## reaction Al(acac)(CH3)2* → Al(acac)(CH3)* + CH3* on Mo(321), acac: acetylacetonate
harmonic transition-state theory on optB88-vdW//rev-vdW-DF2 results
remark: the same calculation in rev-vdW-DF2 missed its lab check on barriers; a stray imaginary mode, so a lower structure may lie near; the barrier may be far too high, as the path may not begin at the reactant's lowest pose; no saddle was found on the path
log10 of the forward rate constant in s⁻¹ at 200 °C: 5.0
log10 of the forward rate constant in s⁻¹ at 300 °C: 6.4
log10 of the forward rate constant in s⁻¹ at 400 °C: 7.5
log10 of the reverse rate constant in s⁻¹ at 300 °C, per site at unit coverages: 2.0
log10 of the reaction probability per gas-surface collision at 300 °C: 0.0

## *Ru(CH2CHCHCH2) → *Ru + *CH2CHCHCH2 on Ru(10-11)
harmonic transition-state theory on optB88-vdW//rev-vdW-DF2 results
remark: the same calculation in rev-vdW-DF2 missed its lab check on barriers
log10 of the forward rate constant in s⁻¹ at 200 °C: 8.9
log10 of the forward rate constant in s⁻¹ at 300 °C: 9.5
log10 of the forward rate constant in s⁻¹ at 400 °C: 9.9
log10 of the reverse rate constant in s⁻¹ at 300 °C, per site at unit coverages: 9.0

## Rh–CH3C(O)CHC(CH2)O bond cleavage in Rh(CH3C(O)CHC(CH2)O)(C2H4)2*, yielding Rh(C2H4)2* and CH3C(O)CHC(CH2)O*, on Rh(211)
harmonic transition-state theory on RPBE//rev-vdW-DF2 results
log10 of the forward rate constant in s⁻¹ at 200 °C: 6.0
log10 of the forward rate constant in s⁻¹ at 300 °C: 7.3
log10 of the forward rate constant in s⁻¹ at 400 °C: 8.3